Computed values

When the reaction O-[C2H6ClSi]* + Hf(NMe2)4 → O-Hf(NMe2)3* + [C2H6ClSi]NMe2 (Hf(NMe2)4 = tetrakis(dimethylamido)hafnium) at a full inhibitor layer of dichlorodimethylsilane (bound by SiMe2Cl2 + H* → SiC2H6Cl* + HCl; 3.3 per nm²), less one molecule per cell, on amorphous HfO₂ with 6.7×10¹⁴ OH/cm² (simulation cell cross-section 1.19 nm²) is calculated with rev-vdW-DF2//r2SCAN+rVV10 (remark: not checked against measurements; one patch of a glass that a learned potential made), the reaction energy (from the separated reactants to the adsorbed products) is 0.35 eV and the reaction energy (from the separated reactants to the separated products) is -0.47 eV.